First-principles data

crystal & symmetry & case & theory & remark & result \\
\hline
ZnBeGe2N4 & I-4 & C on N's site & r2SCAN with HSE06 band edges & further charges may be stable & emission width at 300 K (electron capture at charge 0) 0.52 eV \\
4H-SiC & P63mc & Pb on C's site, site 2b at 1/3 2/3 0.44 & DD-RSH-CAM & - & emission width at 300 K (electron capture at charge +1) 0.43 eV \\
W$_2$HfO$_8$ & No. 198 & O self-interstitial & r2SCAN with HSE06 band edges & - & emission width at 300 K (electron capture at charge -1) 0.80 eV \\
ZrBaN$_2$ & No. 129 & N vacancy, on the 2c site with fractional coordinates (0.25, 0.25, 0.68) & r2SCAN with HSE06 band edges & further charges may be stable & emission width at 300 K (hole capture at charge +1) 0.33 eV \\
Zn$_4$KP$_3$ & No. 166 & Ni incorporated on the Zn sublattice, on the 6c site with fractional coordinates (0, 0, 0.2) & r2SCAN with HSE06 band edges & - & emission width at 300 K (hole capture at charge -2) 0.31 eV \\
BaZn3V2O8(OH)2 & R-3m & H vacancy & r2SCAN with HSE06 band edges & further charges may be stable; By its imaginary polar vibration the perfect crystal would distort at 0 K, and these numbers are for the undistorted form & emission width at 300 K (electron capture at charge 0) 0.53 eV \\
Ga$_2$ZnGeN$_4$ & No. 121 & Li incorporated on the Zn sublattice & r2SCAN with HSE06 band edges & further charges may be stable & emission width at 300 K (electron capture at charge 0) 0.51 eV \\
KS$_2$O$_3$ & No. 9 & S vacancy, Wyckoff position 4a (0.38, 0.14, 0.84) & r2SCAN with HSE06 band edges & further charges may be stable & emission width at 300 K (hole capture at charge -1) 0.87 eV \\
TbErAg2Se4 & Cmm2 & Zr on Er's site & r2SCAN with HSE06 band edges & further charges may be stable & emission width at 300 K (hole capture at charge 0) 0.26 eV \\
CaZnOS & P63mc & O on S's site & r2SCAN with HSE06 band edges & - & emission width at 300 K (hole capture at charge -2) 0.62 eV \\
In4AsP3 & P-43m & In vacancy & r2SCAN+rVV10 with HSE06 band edges & - & emission width at 300 K (electron capture at charge +3) 0.30 eV \\
Ag$_2$VO$_6$As & No. 2 & Sr incorporated on the Ag sublattice, Wyckoff site 2i, x = 0.31, y = 0.6, z = 0.65 & r2SCAN with HSE06 band edges & further charges may be stable & emission width at 300 K (hole capture at charge 0) 0.53 eV \\
clinopyroxene ZnCaGe$_2$O$_6$ & - & N incorporated on the O sublattice, crystallographic site 8f, atomic coordinates (0.14, 0.03, 0.02) & r2SCAN with HSE06 band edges & - & emission width at 300 K (electron capture at charge 0) 0.72 eV \\
Zn$_2$CdTe$_3$ & No. 9 & Te antisite on the Cd site & r2SCAN+rVV10 with HSE06 band edges & - & emission width at 300 K (hole capture at charge -1) 0.44 eV \\
ordered Mg$_{0.5}$Zn$_{0.5}$Se & No. 115 & Zn vacancy & r2SCAN+rVV10 with HSE06 band edges & - & emission width at 300 K (electron capture at charge -1) 0.39 eV \\
Sr2Zr3O8 & C2/m & Sr on Zr's site, site 4h at 0 0.26 0.5 & r2SCAN with HSE06 band edges & - & emission width at 300 K (electron capture at charge -1) 0.69 eV \\
MgSiAsP & No. 24 & O incorporated on the As sublattice & r2SCAN with HSE06 band edges & - & emission width at 300 K (hole capture at charge 0) 0.39 eV \\
α-PbO2-type GeO$_2$ & - & O vacancy & r2SCAN with HSE06 band edges & further charges may be stable & emission width at 300 K (hole capture at charge 0) 0.70 eV \\
La3ZnGaSe7 & P63 & Se vacancy, site 6c at 0.09 0.57 0.73 & r2SCAN+rVV10 with HSE06 band edges & further charges may be stable & emission width at 300 K (electron capture at charge +2) 0.49 eV \\
DyTlSe$_2$ & No. 166 & Tl antisite on the Se site & r2SCAN+rVV10 with HSE06 band edges & further charges may be stable & emission width at 300 K (hole capture at charge -1) 0.29 eV \\
CsBa2Ta3O10 & P4/mmm & interstitial Ta & r2SCAN with HSE06 band edges & further charges may be stable & emission width at 300 K (hole capture at charge +4) 0.64 eV \\
ZrO$_2$ & No. 29 & N incorporated on the O sublattice, Wyckoff position 4a (0.13, 0.43, 0.36) & r2SCAN with HSE06 band edges & further charges may be stable & emission width at 300 K (electron capture at charge 0) 0.63 eV \\
orthorhombic BaGe$_2$ & - & Ge vacancy, on the 4c site with fractional coordinates (0.42, 0.25, 0.59) & r2SCAN with HSE06 band edges & - & emission width at 300 K (electron capture at charge +1) 0.22 eV \\
WBaO$_4$-II & - & Ta incorporated on the W sublattice, at (0.01, 0.16, 0.42) on a 4e lattice site & r2SCAN with HSE06 band edges & further charges may be stable & emission width at 300 K (electron capture at charge 0) 0.70 eV \\